Simulation summary

r²SCAN+rVV10 run on bare TiO2(101) (anatase), reaction SiCl3* → SiCl2* + Cl* (further dissociation; following Si2Cl6 → SiCl3* + SiCl3*; the grafted Si is bonded to one O of the surface; SiCl3 = trichlorosilyl), A = 1.16 nm² per surface cell (remark: other bonds change too) finished: Cl-Ti distance at the transition state (a bond that the reaction forms) = 2.80 Å, Si-O distance at the transition state (a bond that the reaction forms) = 2.36 Å, Si-Cl distance at the transition state (a bond that the reaction breaks) = 2.14 Å, lower bound on the transition state's imaginary frequency = 208 cm-1